crystal & space group & functional & result \\
\hline
Al2BaZn6 & P4/mmm & r2SCAN & interband ε2 (0.5 eV) 78; interband ε2 (0.75 eV) 89; interband ε2 (1 eV) 49; interband ε2 (1.25 eV) 37; interband ε2 (1.5 eV) 36; interband ε2 (2 eV) 25 \\
La2Pd3Ga4Al & P-4m2 & r2SCAN & colour CIELAB (L*) 79; colour CIELAB (a*) 0.00; colour CIELAB (b*) 7; colour CIELAB (C*) 7 \\